- WRh2Co, (100) film, about 8 Å thick ({0001} on the underlying hexagonal axes), with Mo for the outermost Co: DFT (r2SCAN) electronic DOS in a window of about ±0.2 eV centered on the Fermi energy 0.822 states/eV per atom, spin polarization near the Fermi level -3.90 %, maximum local spin moment 1.540 μ_B